First-principles data

Crystal & Symmetry & System & Functional & Remark & Energy relative to the Cm order with 54% unlike pairs [meV/atom] \\
\hline
YSc2AlN4 & Cm & Cm order with 46% unlike pairs & rev-vdW-DF2 & doubtful: it includes the strain energy of another functional's geometry & 24.93 \\